Simulation summary

Compound & Symmetry & Case & Functional & Remark & Result & experimental value \\
\hline
Mo-Ir compound MoIr5 & Cmmm & - & GAM & - & lowest optical phonon at the zone centre (negative if imaginary) 130.3 cm⁻¹ & - \\
CaF2 & Pnma & - & MS-PBEl & - & formation energy -3.80 eV/atom & CaF2 (Fm-3m): formation enthalpy -1228 kJ/mol (298 K) \\
Pb3S3SeSn & Cm & - & AM05 & - & volume 25.9 Å³/atom & - \\
Ni-Ag-Zn compound Ni2AgZn & Fm-3m & 16 GPa & WC & - & volume 11.7 Å³/atom & - \\
ordered Ge0.5Si0.5C & R3m & 10 GPa & r²SCAN+rVV10 & - & volume 11.1 Å³/atom & - \\
SrTaN2 & R-3m & - & HSE06 & doubtful: it includes the strain energy of another functional's geometry & formation energy -1.05 eV/atom & - \\
As3Ga2In4N3 & P3m1 & - & PBEsol & - & lowest optical phonon at the zone centre (negative if imaginary) 23.80 cm⁻¹ & - \\
La-Ag-Al compound LaAg3Al2 & P6/mmm & - & rSCAN & - & computed band gap 0.00 eV & - \\
2H-CSi & - & -0.75% equibiaxial strain in (11-20) & HSE06 & - & computed band gap 3.15 eV & unstrained CSi (2H, P63mc): band gap 3.2 eV \\
Ca2PtAu & Amm2 & - & BEEF-vdW & - & volume 25.1 Å³/atom & - \\
ordered W0.25Mo0.75Se1.75Te0.25 & P3m1 & 4.5 GPa & r²SCAN+D3(BJ) & - & volume 19.5 Å³/atom & - \\
strontium tantalum oxide (SrTa2O6) & C2/m & - & PET-OMAD-S (machine-learned potential) & - & mean lattice thermal conductivity at 300 K 6.556 W/(m K); mean lattice thermal conductivity at 300 K with a single isotope of each element 6.565 W/(m K) & - \\